First-principles data

Q: What does DD-RSH-CAM give for Si_F in β-YF3 (Wyckoff position 4c, coordinated by 3 Y and 8 F at 2.63 Å on average) (remark: this charge state isn't settled)?
A: The distance between Si and its nearest neighbor F in the +5 charge state is 1.64 Å, the magnitude of the Si displacement from its lattice site for defect charge +5 is 1.85 Å, the distance between Si and its nearest neighbor F in the +3 charge state is 1.72 Å, the magnitude of the Si displacement from its lattice site for defect charge +3 is 1.53 Å, the distance between Si and its nearest neighbor F in the +1 charge state is 1.79 Å and the magnitude of the Si displacement from its lattice site for defect charge +1 is 0.92 Å.